DFT results

## Zr3GeO8 (C2/m)
rigid-ion Morse (force field) results
bulk modulus: 262 GPa

## indium monosulfide (P63/mmc, #194), on the lattice of InSe
DFT-LDA results
calculated smallest direct gap: 0.211 eV
measured: unstrained InS (β, orthorhombic): smallest direct gap 2.58 eV

## SeS2 (C2), +2% biaxial strain in the (010) plane
PBE+D3(BJ) results
energy relative to the unstrained cell: 3.739 meV/atom
mean in-plane stress, positive in tension: 1.250 GPa

## Cu6Gd2As2P3 (I4/mmm, #139)
PBE+U results
largest spin moment on one atom: 6.910 μB

## Nb4S5Se3 (P3m1, #156), +1% biaxial strain in the (0001) plane
PBE+D3(BJ) results
energy relative to the unstrained cell: 2.458 meV/atom
mean in-plane stress, positive in tension: 2.129 GPa

## cubic BTO, +3% biaxial strain in the (001) plane, other dimensions held
rigid-ion Morse (force field) results
energy relative to the unstrained cell: 23.25 meV/atom
mean in-plane stress, positive in tension: 8.926 GPa

## Sn2SSe (Fd-3m)
HSE results
remark: doubtful: it includes the strain energy of another functional's geometry
energy relative to the R-3m order: 0.012 meV/atom

## layered perovskite strontium orthotitanate, -1.5% biaxial strain in the (100) plane
B3LYP results
calculated smallest direct gap: 3.976 eV

## MoTaC2 (P4/mmm, #123)
r²SCAN results
elastic Debye temperature: 615.3 K

## PbS, sheet
HSE results
calculated smallest direct gap: 2.204 eV

## Sn3Zn3Mn3Tm2 (Amm2, #38)
GGA-PBE results
lattice constant a: 4.258 Å
lattice constant b: 14.27 Å
lattice constant c: 7.301 Å

## BiCuH4 (Cmmm, #65), at 4 GPa
PBE+D3(BJ) results
change in volume: -7.206 %

## CuPt-ordered Ga2PAs, +2% biaxial strain in the (0001) plane
WC results
lowest optical phonon at the zone centre (negative if imaginary): 65.93 cm⁻¹

## PtTiSi (F-43m, #216), -2.4% biaxial strain in the (001) plane, other dimensions held
GW (G0W0@PBEsol) results
calculated band gap: 1.26 eV

## Sn3C3Si2 (P3m1)
PET-MAD-S 1.6 (machine-learned potential) results
elastic constant C44: 60.62 GPa

## WTe2 (Pmn21)
PBE+D3(BJ) results
volume: 24.7 Å³/atom

## GaInTe2 (P-6m2, #187), +1.6% biaxial strain in the (0001) plane, other dimensions held
r²SCANh results
calculated smallest direct gap: 0.881 eV

## InCu2ScO4 (P-3m1, #164), +2% uniaxial strain along [1-100]
GGA-PBE results
lattice constant a: 3.348 Å
lattice constant c: 11.54 Å
density: 5.270 g/cm³
mean distance to the nearest neighbour: 1.926 Å
shortest distance from Sc to its first shell of neighbours: 2.152 Å
longest distance from Sc to its first shell of neighbours: 2.178 Å

## yttrium niobate (P21/c, #14), +1.2% uniaxial strain along [001]
GGA-PBE results
calculated smallest direct gap: 2.133 eV
measured: unstrained YNbO4 (C2/c): band gap 4.1 eV

## FeB2 (Pnma), +2% biaxial strain in the (010) plane, other dimensions held
HSE results
calculated smallest direct gap: 1.410 eV

## Cd4Mg2S3Se3 (P3m1, #156), at 2 GPa
r²SCAN results
calculated band gap: 1.58 eV

## GeBiSb3S7 (P3m1, #156)
LDA (VWN) results
mean electron effective mass: 0.20 m_e

## Zn3MgO4 (P3m1, #156)
GGA-PBEsol results
mean electron effective mass: 0.20 m_e

## VCu2LaBa2O8 (P4/mmm, #123)
GGA-PBEsol results
formation energy: -2.35 eV/atom